{"compound": "gaseous RuBr(CO)3", "system": "name: bromotricarbonylruthenium", "method": "binary-encounter-Bethe (BEB) theory on G0W0 levels//ωB97X-D3(BJ)", "remark": "not checked against measurements", "total electron-impact ionization cross section Q_ion(10 eV) [Å²]": 0.312, "total electron-impact ionization cross section Q_ion(12 eV) [Å²]": 1.60, "total electron-impact ionization cross section Q_ion(15 eV) [Å²]": 3.73, "total electron-impact ionization cross section Q_ion(20 eV) [Å²]": 7.30, "total electron-impact ionization cross section Q_ion(30 eV) [Å²]": 13.0, "total electron-impact ionization cross section Q_ion(50 eV) [Å²]": 17.7}
{"compound": "gaseous Sn(O)Me2", "system": "name: dimethyloxotin", "method": "binary-encounter-Bethe (BEB) theory on G0W0 levels//ωB97X-D3(BJ)", "remark": "not checked against measurements", "total electron-impact ionization cross section Q_ion(10 eV) [Å²]": 0.218, "total electron-impact ionization cross section Q_ion(12 eV) [Å²]": 0.921, "total electron-impact ionization cross section Q_ion(15 eV) [Å²]": 2.17, "total electron-impact ionization cross section Q_ion(20 eV) [Å²]": 5.09, "total electron-impact ionization cross section Q_ion(30 eV) [Å²]": 8.98, "total electron-impact ionization cross section Q_ion(50 eV) [Å²]": 12.0}
{"compound": "gaseous AlFI", "system": "name: fluoroiodoaluminium", "method": "binary-encounter-Bethe (BEB) theory on G0W0 levels//ωB97X-D3(BJ)", "remark": "not checked against measurements", "total electron-impact ionization cross section Q_ion(10 eV) [Å²]": 0.148, "total electron-impact ionization cross section Q_ion(12 eV) [Å²]": 0.989, "total electron-impact ionization cross section Q_ion(15 eV) [Å²]": 2.57, "total electron-impact ionization cross section Q_ion(20 eV) [Å²]": 4.89, "total electron-impact ionization cross section Q_ion(30 eV) [Å²]": 7.64, "total electron-impact ionization cross section Q_ion(50 eV) [Å²]": 9.29}
{"compound": "gaseous AuS", "system": "name: gold monosulfide", "method": "binary-encounter-Bethe (BEB) theory on G0W0 levels//ωB97X-D3(BJ)", "remark": "not checked against measurements", "total electron-impact ionization cross section Q_ion(10 eV) [Å²]": 0.200, "total electron-impact ionization cross section Q_ion(12 eV) [Å²]": 0.965, "total electron-impact ionization cross section Q_ion(15 eV) [Å²]": 2.68, "total electron-impact ionization cross section Q_ion(20 eV) [Å²]": 5.15, "total electron-impact ionization cross section Q_ion(30 eV) [Å²]": 8.22, "total electron-impact ionization cross section Q_ion(50 eV) [Å²]": 10.4}
{"compound": "gaseous MgPhCl", "system": "name: chloro(phenyl)magnesium", "method": "binary-encounter-Bethe (BEB) theory on Hartree-Fock orbitals with an ωB97M-V threshold", "remark": "not checked against measurements", "total electron-impact ionization cross section Q_ion(10 eV) [Å²]": 0.344, "total electron-impact ionization cross section Q_ion(12 eV) [Å²]": 1.26, "total electron-impact ionization cross section Q_ion(15 eV) [Å²]": 3.58, "total electron-impact ionization cross section Q_ion(20 eV) [Å²]": 7.71, "total electron-impact ionization cross section Q_ion(30 eV) [Å²]": 13.3, "total electron-impact ionization cross section Q_ion(50 eV) [Å²]": 17.7}
{"compound": "gaseous Zr(GeH3)Cl3", "system": "name: trichloro(germyl)zirconium", "method": "binary-encounter-Bethe (BEB) theory on G0W0 levels//ωB97X-D3(BJ)", "remark": "not checked against measurements", "total electron-impact ionization cross section Q_ion(10 eV) [Å²]": 0.0682, "total electron-impact ionization cross section Q_ion(12 eV) [Å²]": 0.458, "total electron-impact ionization cross section Q_ion(15 eV) [Å²]": 3.25, "total electron-impact ionization cross section Q_ion(20 eV) [Å²]": 8.30, "total electron-impact ionization cross section Q_ion(30 eV) [Å²]": 14.5, "total electron-impact ionization cross section Q_ion(50 eV) [Å²]": 18.8}
{"compound": "gaseous BCl2(NC4H8)", "system": "name: dichloro(pyrrolidino)borane", "method": "binary-encounter-Bethe (BEB) theory on Hartree-Fock orbitals with an ωB97M-V threshold", "remark": "not checked against measurements", "total electron-impact ionization cross section Q_ion(10 eV) [Å²]": 0.102, "total electron-impact ionization cross section Q_ion(12 eV) [Å²]": 0.402, "total electron-impact ionization cross section Q_ion(15 eV) [Å²]": 1.96, "total electron-impact ionization cross section Q_ion(20 eV) [Å²]": 6.07, "total electron-impact ionization cross section Q_ion(30 eV) [Å²]": 12.3, "total electron-impact ionization cross section Q_ion(50 eV) [Å²]": 17.8}
{"compound": "gaseous Me2NNH2", "system": "name: 1,1-dimethylhydrazine", "method": "binary-encounter-Bethe (BEB) theory on G0W0 levels//ωB97X-D3(BJ)", "remark": "not checked against measurements", "total electron-impact ionization cross section Q_ion(10 eV) [Å²]": 0.128, "total electron-impact ionization cross section Q_ion(12 eV) [Å²]": 0.593, "total electron-impact ionization cross section Q_ion(15 eV) [Å²]": 1.48, "total electron-impact ionization cross section Q_ion(20 eV) [Å²]": 3.79, "total electron-impact ionization cross section Q_ion(30 eV) [Å²]": 7.39, "total electron-impact ionization cross section Q_ion(50 eV) [Å²]": 10.5}